First-principles data

Mg3ZnS4 (space group P-43m)
functional: DD-RSH-CAM with spin-orbit coupling
calculated band gap: 5.07 eV

RbKLiFeF6 (space group F-43m, No. 216)
functional: r2SCAN
calculated band gap: 2.70 eV

Sc7O8 (space group Fm-3m, No. 225)
functional: PBEsol
calculated band gap: 0.00 eV

ReCoSi3 (space group Pbcn)
functional: HSE06
calculated band gap: 0.29 eV

LiBeN (space group P21/c, No. 14)
functional: HSE06
calculated band gap: 4.02 eV

Sn2OF2 (space group C2/m, No. 12)
functional: HSEsol
calculated band gap: 3.19 eV

ScBr2F (space group Immm, No. 71)
functional: HSE06
calculated band gap: 3.95 eV

AgGaSnSiP4 (space group I-4, No. 82)
functional: HSE06
calculated band gap: 1.03 eV